Al at the Si position in tetragonal GeSiO₄ (space group I4̄) (1 of 5 replaced) was studied in rSCAN, where its total magnetization of the cell equals 1 Bohr magnetons and its highest spin magnetic moment among all atomic sites equals 0.195 Bohr magnetons.
Within HSE06, N at the O position (next to 2 Ge and 1 Ti) in orthorhombic TiGeO₄ (space group Cmmm) (25% N substitution) is found to have a computed widest gap in the density of states around EF of 2.141 eV, a computed energy separation between the highest filled and lowest empty states of 2.141 eV, a total magnetization of the cell of 1 Bohr magnetons and a highest spin magnetic moment among all atomic sites of 0.612 Bohr magnetons.
Within r2SCAN, rhombohedral GaAlIn₂O₆ (space group R3) is found to have a V/N of 11 Å³ per atom.
the rhombohedral Sn₂Pb₃S₂Se₃(112̄0) surface (space group R3̄m) (8.6 Å thick film) was studied in HSEsol, where its ionization potential equals 5.0 eV.
the cubic Sn₂Ir(111) surface (space group Fm3̄m) (14.7 Å thick film) was studied in LDA, where its mean density of states in a window of roughly ±0.2 eV centred on EF equals 0.589 states/eV per atom.
Within PBE+D3(BJ), P-WCu₂S₄ is found to have a heat of formation of -0.5 eV atom⁻¹.
Within LDA, a sheet of InGaS2 (space group R3m) (3 layers) is found to have a hole effective mass (harmonic mean over directions) of 3.422 m₀.
Within PBEsol+D3(BJ), monoclinic HgCd₃Cl₅Br₃ (space group Cm) is found to have a computed band-gap energy of 2.3 eV.
the rhombohedral Ti₂CN(112̄0) surface (space group R3̄m) (6.0 Å thick film) was studied in r2SCAN, where its work function φ equals 3.6 eV.
Within GFN1-xTB (tight binding), cubic Si₄Ge₃C (space group P4̄3m) is found to have a V/N of 19 Å³ per atom.
Within PBE, monoclinic ZrLa₂BaO₆ (space group P2₁/c) (remark: doubtful) is found to have a hole effective mass (harmonic mean over directions) of 2.992 m₀.
monoclinic Nb₂Ta₂AsP₃ (space group Cm) was studied in PET-OMat-S (machine-learned potential), where its energy of mixing ΔE_mix (reference states: Nb₄AsP₃ and Ta₄AsP₃, both in space group Cm) equals 2.293 meV/atom.